Simulation summary

Task: estimate the ωB97X-D3(BJ) result for the product complex of the gas-phase ligand exchange Ru(CH2CHCH2)2(cod) + BH3 → RuH(CH2CHCH2)(cod) + BH2CH2CHCH2 (singlet; cod: 1,5-cyclooctadiene).
Answer: d(B–C) for the bond formed by the reaction 1.60 Å and MBO(B–C) for the bond formed during the reaction 1.04